Calculated properties

Compound  Symmetry  Method  Result
RbNaSeO₃  No. 164  DFT-r2SCAN  mean Bader basin volume (Rb) 23.4 Å³; mean Bader basin volume (Na) 8.9 Å³; mean Bader basin volume (Se) 16.7 Å³; mean Bader basin volume (O) 17.1 Å³
calcium sulfoaluminate (Ca₄Al₆O₁₂(SO₄))  No. 82  DFT-r2SCAN  distance to the next valence band 0.00 eV